Computed values

At the DFT (r2SCAN) level, tetragonal Al1 Ta1 Ti1 W1 (110) (P4mm) (film 9.2 angstroms in thickness) shows a mean distance to the nearest neighbour of 2.695 Å, a distance between the film's outermost nuclei of 7.474 Å and a shortest distance between two atoms of 2.624 Å.